Computed values

Task: estimate the DD-PBE0 on HSE06 geometries result for a defect pair of hydrogen in an interstitial position and substitutional nitrogen on the oxygen site in monoclinic ZrO2 in #14 (charge -1, spin 1/2, on the O site with 3 Zr at a mean 2.09 Å, about C1 symmetry, nucleus: Zr with 7 O at 2.03 to 2.30 Å, 3.97 Å from the atom with the most spin) (remark: hardly checked against measurements for such a metal; this charge is never the stable one; much of the isotropic part may be the PAW potential's error; the isotropic part is numerically unsure by about 3 MHz; the orbital term is left out, and may be large; the isotropic part lacks core polarization).
Answer: a_iso(⁹¹Zr) 5.18 MHz

Q: What does HSE06 give for an oxygen-site vacancy in ZrHfO4 in #7 (polar orthorhombic phase, Hf and Zr in alternate (001) planes, charge +1, spin 1/2, on the O site with 1 Hf and 2 Zr at a mean 2.11 Å, about C1 symmetry, nucleus: Zr with 6 O at 2.10 to 2.22 Å, with the most spin) (remark: the isotropic part is numerically unsure by about 3 MHz; the isotropic part lacks core polarization)?
A: The a_iso(⁹¹Zr) is -122 MHz.